Simulation summary

La2AgAl7 (P4mm) was studied in r²SCAN, where its electrons per atom (filled shells, Al 3p) equals 2.2 and its band centre from the Fermi level (filled shells, Al 3p) equals -3.34 eV.
Ca2PdAs2 (C2/m) was studied in r²SCAN, where its permittivity at 633 nm (ε1) equals 11 and its permittivity at 633 nm (ε2) equals 12.
MgRh2In (Fm-3m) was studied in r²SCAN, where its mean Bader basin volume (Mg) equals 5.2 Å³, its mean Bader basin volume (Rh) equals 20.8 Å³ and its mean Bader basin volume (In) equals 15.6 Å³.
Within r²SCAN, HfFe4Sn (F-43m) is found to have an electrons per atom (filled shells, Sn 5p) of 3.3 and a band centre from the Fermi level (filled shells, Sn 5p) of -3.70 eV.
Sr2PN3 (Cmce) was studied in r2SCAN shifted to the HSE06 gap, where its refractive index at long wavelengths equals 2.14, its electronic permittivity equals 4.56, its refractive index at 589 nm equals 2.20, its birefringence at long wavelengths equals 0.062, its birefringence at 589 nm equals 0.082 and its Abbe number equals 23.
BaSnBi (Immm) was studied in r2SCAN+rVV10, where its wavelength (dip in reflectance) equals 620 nm and its reflectance (dip in reflectance) equals 40 %.
Within r²SCAN, CaCu4Ge (F-43m) is found to have a shear modulus of 40.2 GPa, a Young's modulus of 106 GPa, a Poisson ratio of 0.33, a density of 6.93 g/cm³, a hydrostatic bulk modulus of 102 GPa and a universal anisotropy index of 0.28.
Within r²SCAN, SrAgGe2 (Pnma) is found to have an energy of formation of -0.43 eV per atom.
Within r2SCAN+rVV10, CeHBr2 (R3m) is found to have an electrons per atom (filled shells, Ce 5d) of 1.8, an electrons per atom (filled shells, Ce 4f) of 1.2, a band centre from the valence band top (filled shells, Ce 4f) of -0.25 eV, an electrons per atom (filled shells, H 1s) of 1.1, a band centre from the valence band top (filled shells, H 1s) of -3.34 eV and an electrons per atom (filled shells, Br 4p) of 5.3.
Within r2SCAN+U, AlMoO3 (P21/m) is found to have an elastic constant (C44) of 58.3 GPa, an elastic constant (C55) of 74.2 GPa, an elastic constant (C66) of 69.6 GPa, an elastic constant (C15) of 11.6 GPa, an elastic constant (C25) of 17.9 GPa and an elastic constant (C35) of 70.8 GPa.
Within r²SCAN, RhRuF6 (R-3) is found to have an elastic constant (C11) of 97.3 GPa, an elastic constant (C12) of 21.1 GPa, an elastic constant (C13) of 53.2 GPa, an elastic constant (C33) of 109 GPa, an elastic constant (C44) of 62.7 GPa and an elastic constant (C14) of -29.9 GPa.
Within r2SCAN+U+rVV10, MnIn2SnBr6 (P21/c) is found to have a sizes of spin moments (with spin-orbit coupling, Mn) of 4.54 μB.
CaAu2ZnAl (I-4m2) was studied in r²SCAN, where its nearest neighbours (Au–Al) equals 2.59 Å, its nearest neighbours (Au–Zn) equals 2.59 Å and its nearest neighbours (Ca–Au) equals 3.23 Å.
Within r²SCAN, SrMnRuP2 (I-4m2) is found to have an electrons per atom (filled shells, Mn 3d) of 5.8, a band centre from the Fermi level (filled shells, Mn 3d) of -2.88 eV, an electrons per atom (filled shells, Ru 4d) of 7.5, a band centre from the Fermi level (filled shells, Ru 4d) of -3.12 eV, an electrons per atom (filled shells, P 3p) of 4.0 and a band centre from the Fermi level (filled shells, P 3p) of -4.18 eV.
Within r2SCAN shifted to the HSE06 gap, LuAg2ScO4 (P-3m1) is found to have an onset of direct absorption at 1 per μm of 4.65 eV, a calculated onset above band gap of 1.11 eV, an onset of direct absorption at 10 per μm of 4.71 eV, a direct absorption at 589 nm of 0.00 per μm and an efficiency of an ideal solar cell 0.5 μm thick by direct absorption of 0.0 %.
Within r2SCAN+rVV10, Tl3La2DySe6 (C2/m) is found to have a nearest neighbours (Dy–Se) of 2.88 Å, a nearest neighbours (La–Se) of 3.00 Å and a nearest neighbours (Tl–Se) of 3.29 Å.
EuCu (Pm-3m) was studied in r²SCAN, where its mean Bader charge (Eu) equals 1.11 e and its mean Bader charge (Cu) equals -1.11 e.
ZrAuZn2 (Cmcm) was studied in r²SCAN, where its states at Fermi level with spin-orbit coupling equals 0.42 per eV per atom.
Within r²SCAN, YAg3Ti4O12 (Im-3) is found to have an absorption of a small sphere in water (400 to 700 nm) of 9.2 μm²/μm³ and an absorption of a small sphere in water (700 to 1350 nm) of 1.4 μm²/μm³.
ZnZr4N2S (P-6m2) was studied in r²SCAN, where its shear modulus equals 91.2 GPa, its Young's modulus equals 229 GPa, its Poisson ratio equals 0.26, its density equals 6.54 g/cm³, its hydrostatic bulk modulus equals 156 GPa and its universal anisotropy index equals 0.11.
Within r2SCAN+rVV10, C8H4N4S2 (P21/c) is found to have a hole mass (at 13° from [10−1]) of 1.6 m_e, a hole mass (at 28° from the normal to the bc plane) of 3.0 m_e and a hole mass (along b) of 3.0 m_e.
C16H17N (P21) was studied in r2SCAN+rVV10 shifted to the HSE06 gap, where its onset of direct absorption at 1 per μm equals 5.04 eV, its calculated onset above band gap equals 0.06 eV, its onset of direct absorption at 10 per μm equals 5.27 eV, its direct absorption at 589 nm equals 0.00 per μm and its efficiency of an ideal solar cell 0.5 μm thick by direct absorption equals 0.0 %.
ordered ZnSnAs1.5P0.5 (C2) was studied in r2SCAN+rVV10, where its electron mass (at 28° from a) equals 0.049 m_e, its electron mass (along b) equals 0.052 m_e and its electron mass (at 28° from the normal to the ab plane) equals 0.058 m_e.
BaZn2P2 (P-3m1) was studied in r²SCAN, where its mean electron mass equals 0.45 electron masses.